Computed values

When a Ga atom (bonded to 4 O; to 5 O without the defect; 2.22 Å from the defect) at an O vacancy holding two H (charge +2; as one H on metal and a hydroxyl; the missing O was bonded to 3 Ga; nearest metals Ga at 2.0 Å, Ga at 2.2 Å, Ga at 2.6 Å, Ga at 3.2 Å and Ga at 3.4 Å) in amorphous In-Ga mixed oxide with a molar In-to-Ga ratio of 1:5 is calculated with r2SCAN (remark: such values missed their lab check; a learned potential made the glass), the C_Q (e²qQ/h) of ⁷¹Ga is -22.8 MHz and the EFG asymmetry parameter η is 0.22.
We ran LAK on r2SCAN geometries on a Ga atom (bonded to 4 O; 2.39 Å from the defect) at interstitial H (charge -1; as H on metal; nearest metals In at 1.8 Å, In at 2.0 Å, Ga at 2.4 Å, In at 2.9 Å and In at 3.5 Å) in amorphous In-Ga mixed oxide with a molar In-to-Ga ratio of 3:1 (remark: such values missed their lab check; a learned potential made the glass; usually not the lowest form at this charge; includes a lasting rearrangement of the glass) and found that its C_Q (e²qQ/h) of ⁷¹Ga is -13.3 MHz.
We ran LAK on r2SCAN geometries on a Ga atom (bonded to 4 O; to 5 O without the defect; 3.67 Å from the defect) at an O vacancy holding one H (charge +1; as H on metal; the missing O was bonded to 3 Ga; nearest metals Ga at 1.7 Å, Ga at 1.9 Å, Ga at 2.1 Å, Ga at 3.3 Å and Ga at 3.4 Å) in amorphous Ga₂O₃ (remark: such values missed their lab check; a learned potential made the glass) and found that its C_Q (e²qQ/h) of ⁷¹Ga is 17.6 MHz.
When a Ga atom (bonded to 4 O; 3.99 Å from the defect) at an O vacancy holding one H (charge -1; as H on metal; the missing O was bonded to 1 Ga and 2 Zn; nearest metals Ga at 1.9 Å, Zn at 2.0 Å, Zn at 2.5 Å, Zn at 3.5 Å and Zn at 3.6 Å) in amorphous indium gallium zinc oxide with an atomic ratio of In:Ga:Zn = 1:1:4 is calculated with r2SCAN (remark: such values missed their lab check; a learned potential made the glass; metals trap two of the electrons, and in HSE06 such forms are almost never as stable as charge +1; includes a lasting rearrangement of the glass), the C_Q (e²qQ/h) of ⁷¹Ga is 10.0 MHz and the EFG asymmetry parameter η is 0.45.
When a Ga atom (bonded to 4 O at 1.78 to 1.91 Å) in amorphous indium gallium zinc oxide with an atomic ratio of In:Ga:Zn = 4:2:3 (defect-free, quenched sample 5) is calculated with r2SCAN with semicore states (remark: such values missed their lab check; a learned potential made the glass; the sign means little, as η is near 1), the C_Q (e²qQ/h) of ⁷¹Ga is -25.0 MHz.
When a Ga atom (bonded to 4 O; 3.95 Å from the defect) at an O vacancy holding one H (charge +1; as H on metal; the missing O was bonded to 1 Ga and 3 Zn; nearest metals Ga at 1.9 Å, Zn at 2.1 Å, Zn at 2.7 Å, Zn at 3.3 Å and Zn at 3.4 Å) in amorphous InGaZnO4 of low density (5.53 g/cm³) is calculated with HSE06 on r2SCAN geometries (remark: such values missed their lab check; a learned potential made the glass), the C_Q (e²qQ/h) of ⁷¹Ga is 24.7 MHz.
When a Ga atom (with a share of the trapped electrons; neighbours O at 1.91, 1.93 and 1.93 Å; nearest metal Zn at 2.54 Å; 1.61 Å from the defect) at an O vacancy (charge 0; the missing O was bonded to 2 Ga and 2 Zn; nearest metals Zn at 1.6 Å, Ga at 1.6 Å, Zn at 2.2 Å, Ga at 2.3 Å and Ga at 3.2 Å) in amorphous Ga-Zn mixed oxide with a molar Ga-to-Zn ratio of 5:1 is calculated with LAK on r2SCAN geometries (remark: such values missed their lab check; a learned potential made the glass), the C_Q (e²qQ/h) of ⁷¹Ga is -23.1 MHz and the EFG asymmetry parameter η is 0.77.
We ran r2SCAN on a Ga atom (bonded to 4 O; 3.91 Å from the defect) at an O vacancy holding two H (charge +2; as one H on metal and a hydroxyl; the missing O was bonded to 4 In; nearest metals In at 2.0 Å, In at 2.3 Å, In at 2.4 Å, In at 2.7 Å and In at 3.6 Å) in amorphous indium gallium zinc oxide with an atomic ratio of In:Ga:Zn = 2:1:1 (remark: such values missed their lab check; a learned potential made the glass) and found that its C_Q (e²qQ/h) of ⁷¹Ga is 21.3 MHz and its EFG asymmetry parameter η is 0.06.
We ran LAK on r2SCAN geometries on a Ga atom (bonded to 4 O at 1.79 to 1.90 Å) (the higher in coupling of 2 such) in amorphous indium gallium zinc oxide with an atomic ratio of In:Ga:Zn = 1:2:1 (defect-free, quenched sample 1) (remark: such values missed their lab check; a learned potential made the glass; the sign means little, as η is near 1) and found that its C_Q (e²qQ/h) of ⁷¹Ga is 30.7 MHz.
We ran r2SCAN on a Ga atom (bonded to 5 O at 1.86 to 2.22 Å) in amorphous In-Ga mixed oxide with a molar In-to-Ga ratio of 1:1 (defect-free, quenched sample 4) (remark: such values missed their lab check; a learned potential made the glass) and found that its C_Q (e²qQ/h) of ⁷¹Ga is -19.2 MHz and its EFG asymmetry parameter η is 0.26.
We ran LAK on r2SCAN geometries on a Ga atom (bonded to 4 O; 2.96 Å from the defect) at interstitial H (charge -1; as H on metal; nearest metals In at 1.9 Å, In at 2.0 Å, Ga at 2.8 Å, Ga at 3.0 Å and In at 3.5 Å) in amorphous indium gallium zinc oxide with an atomic ratio of In:Ga:Zn = 3:2:1 (remark: such values missed their lab check; a learned potential made the glass; the structure isn't a minimum in HSE06; usually not the lowest form at this charge) and found that its C_Q (e²qQ/h) of ⁷¹Ga is -24.7 MHz.
We ran HSE06 on r2SCAN geometries on a Ga atom (bonded to 4 O at 1.79 to 1.92 Å) in amorphous Ga-Zn mixed oxide with a molar Ga-to-Zn ratio of 1:1 (defect-free, quenched sample 1) (remark: such values missed their lab check; a learned potential made the glass) and found that its C_Q (e²qQ/h) of ⁷¹Ga is 24.5 MHz.